| formula | case | functional | remark | solute segregation energy at the as-cleaved fracture surface, no redistribution to more stable sites, relative to a substitutional site in bulk Mo (negative means attraction to the surface) [eV] |
|---|---|---|---|---|
| Ta at the Σ13 (510)[001] symmetric tilt grain boundary in bcc Mo | A = 0.76 nm² per solute | r²SCAN | not checked against measurements | 0.29 |